Calculated properties

r2SCAN+D3(BJ) gives the (110) surface of cubic MgTiZn₂ (Fm-3m, No. 225) (d_slab = 4.5 Å) a density of states within about 0.2 eV of the Fermi energy of 0.959 states/eV per atom.
HSE06 predicts that the (11-20) surface of hexagonal Ta₂MoCrN₄ (P-6m2, No. 187) (d_slab = 7.1 Å) has a density of states within about 0.2 eV of the Fermi energy of 0.343 states/eV per atom.
r2SCAN+rVV10 predicts that the (10-10) surface of hexagonal Zr₃MnAl₃Si₂ (P-62m, No. 189) (d_slab = 11.4 Å) has a density of states within about 0.2 eV of the Fermi energy of 0.400 states/eV per atom.
HISS+SOC gives the (10-10) surface of hexagonal ScPtNiGa (P6₃mc, No. 186) (d_slab = 3.6 Å) (remark: doubtful) a density of states within about 0.2 eV of the Fermi energy of 0.448 states/eV per atom.